First-principles data

1. Pt$_6$PdAl (P4/mmm, no. 123), neutral platinum on the aluminum site ($\mathrm{Pt_{Al}}$), 32-atom cell, μ$_i$ = μ$_i$(pure element): LDA (remark: doubtful: it includes the strain energy of another functional's geometry) defect formation energy 2.73 eV
2. (001)-oriented MoSi2-type OsAl$_2$ surface, thickness t = 12.4 Å: LDA (remark: doubtful: it includes the strain energy of another functional's geometry) E$_{surf}$ 2.20 J/m2
3. Sr2Pd4GeBi3 (P-4m2): AM05 average DOS within approximately ±0.4 eV of the Fermi level 0.513 states/eV per atom
4. (110)-oriented MgHf$_4$Zn$_5$ surface (P4/mmm, no. 123), thickness t = 4.6 Å: r²SCAN average DOS within approximately ±0.2 eV of the Fermi level 0.787 states/eV per atom